Calculated properties

diamond cubic Si, hydrogen–gold defect pair (Hᵢ–Au_Si), charge 0, spin 1, about Cs symmetry, nucleus: Si with 3 Si at 2.33 to 2.35 Å and 1 Au at 2.36 Å, 2.36 Å from the atom with the most spin
functional: HSE06
remark: the ground state is unsure; the isotropic part lacks core polarization
A_iso(²⁹Si): -12.8 MHz
silicon-29 dipolar hyperfine coupling constant (A∥ − A_iso)/2: -6.06 MHz